Computed values

At the r2SCAN meta-GGA level, O interstitial at the asymmetric 70° (10 -6 -4 1)/(8 -6 -2 -9) grain boundary in hcp Ru (MLIP stability rank 11/137 (rank 1 most stable), solute coverage 0.99 atoms/nm²) (remark: not checked against measurements) shows a segregation energy from its most stable site in bulk Ru (negative if bound) of -2.19 eV.